DFT results

At the r2SCAN level, BeCu₃ in P4/mmm shows a volume of 10.5 Å³/atom.
According to r2SCAN, the (021) surface of BaPd₃Sb₄ in Cmcm has a surface energy of 0.53 J/m2.
At the Boltzmann equation in PET-MAD, on a structure that the potential relaxed and DFT didn't level, GaNOZn in Pna2₁ (temperature: 300) shows a share of the lattice thermal conductivity that is tunnelling between modes at 300 K by the Boltzmann equation in a learned potential of 0.77 %, a share of the heat-carrying phonons' scattering that is by four-phonon collisions at 300 K by the Boltzmann equation in a learned potential of 6.5 %, a free path beyond which half of the heat is carried at 300 K by the Boltzmann equation in a learned potential of 174.6 nm, a lattice thermal conductivity along a at 300 K by the Boltzmann equation in a learned potential of 32.80 W/(m K), a lattice thermal conductivity along b at 300 K by the Boltzmann equation in a learned potential of 29.06 W/(m K) and a lattice thermal conductivity along c at 300 K by the Boltzmann equation in a learned potential of 30.19 W/(m K).
At the r2SCAN+rVV10 level, the (100) surface of Ag₂CdHg₂Te₄ in I-42m shows a surface energy of 0.40 J/m2.
At the PBEsol, with HSE06's band energies level, Ge₃Ir₂S₃ in R-3 (carriers: holes) shows an acoustic phonons' share of the holes' resistance, to the nearest 5% of 0.00 % and a holes' density-of-states mass on HSE06's bands of 0.16 mₑ.
At the r2SCAN level, orthorhombic LaTiO3 in Pnma shows a density of 6.24 g/cm³, an energy above competing phases of -19 meV/atom and a states at Fermi level of 0.10 per eV per atom.
According to r2SCAN, As₁₀Be₁₀MgMn₄ in C2/m has an energy of formation of -0.29 eV/atom.
According to PBEsol, BeGeSr in P6₃/mmc has a net moment of 0.00 μB/atom.
At the r2SCAN level, TiVSi4 in F222 shows a net moment of 0.00 μB/atom.
At the r2SCAN, for the best-conducting or the mean polarisation level, Ni₃SiTa₂ in P6₃/mmc (remark: above a zero of ε1 at 1.88 eV that is too damped to count) shows an energy of the lowest plasmon for the best-conducting or the mean polarisation of 21.59 eV.
At the r2SCAN+U level, Cs₄FeO₆Ru in P2/c shows an energy of formation of -1.57 eV/atom.
At the r2SCAN level, GeMg₂Sb₄Sn in I-4 shows a net moment of 0.00 μB/atom.